First-principles data

Compound, Space group, Case, Theory, Result
La3BiO7, Cmcm, "(011) surface, ending in O over 2 O, from the bulk band edges", DFT (r2SCAN), conduction band minimum below the vacuum level 4.06 eV
Al8Ni4Y(110), I4/mmm, "outermost layer a half layer of Al, subsurface 2 Al and 2 Ni and, on the other side, outermost layer a half layer of Al, subsurface YNi2", DFT (r2SCAN), average surface energy 1.98 J/m2; mean tensile surface stress averaged over in-plane directions 2.2 N/m